Calculated properties

tetragonal AsNi4 (I4/m, No. 87) / r²SCAN / interband ε2 (3 eV): 10 / interband ε2 (5 eV): 7.2
trigonal Cl9Mn2PdTl3 (P-3m1, No. 164) / r²SCAN+U+rVV10 / volume: 24 Å³ per atom